crystal	space group	system	theory	remark	electron band mass [m₀]	experimental value
MgZnO2	R3m	+2.4% biaxial strain in the (0001) plane, other dimensions held	r²SCAN	-	0.27	-
CsLuC2O6	C2/c	at 20 GPa	MS2	-	1.46	-
Mg₂CdZn₅Se₈	R3m	-	MS2	-	0.13	-
SnSSe	Cm	-	PBE+D3(BJ)	-	0.32	-
AgFeMn₂O₆	R3	-	PBEsol	doubtful: the gap is so narrow that the bands may be inverted	3.69	-
PbFCl	P6₃/mmc	-0.5% [0001] uniaxial strain	SCAN	doubtful	0.42	-
NaBaZrBiO₆	P4/nmm	-	r²SCAN	doubtful	0.38	-
Sr₃HfSn₂O₉	P4/mmm	lattice parameters set to Sr₃HfTi₂O₉ values	mBJ	-	0.37	-
B1 lead(II) sulfide	-	+2.4% [001] uniaxial strain	GLLB-SC	-	0.20	unstrained PbS (halite, Fm-3m): electron mass = 0.16 m_e
AlNbO₄ (aluminium niobate)	P-4m2	pressure: 20 GPa	PBEsol	doubtful	0.69	-
WMo3S8	Imm2	-1.2% biaxial strain in the (010) plane	LDA	doubtful	0.51	-
zinc blende ZnS	F-43m	-	LDA	doubtful	0.17	electron mass = 0.34 m_e (zincblende, average mass at zone centre)
GeSi₅N₈	Pm	ε_biax = +3% in the (001) plane	PBEsol	-	0.48	-
La2ScAlO6	R-3	-2% biaxial strain in the (0001) plane	PBEsol	-	1.21	-
TiPtS₄	P2/m	-	PBE	doubtful	1.50	-
LaSi2NbO8	I-4m2	+2.4% biaxial strain in the (100) plane	PBE	doubtful: the k-points may have missed a band edge, or a crossing of bands	2.63	-
BeZnS₂	P3m1	-	PBE	doubtful	0.25	-
GeSi₂N₄	Pm	ε_biax = -1.5% in the (001) plane	PBEsol	-	0.43	-
Al₂BN₃	P6₃mc	-	PBEsol	-	0.50	-
BaSr₂Ti₃O₉	P-3m1	ε_biax = +0.75% in the (0001) plane	PBEsol	doubtful: the result may have an error that comes from the set-up or the analysis	0.57	-
LiPbBr₃	Pm-3m	-	PBEsol	-	0.57	-
Sc₅Al₂N₇	R-3m	uniaxial [0001] strain of +2%, laterally clamped	PBE	-	0.31	-
TaVO₅	P2₁/m	pressure: 6 GPa	r²SCAN	doubtful	5.11	-
Pb2SnTiO6	Pmm2	-	LDA	-	0.64	-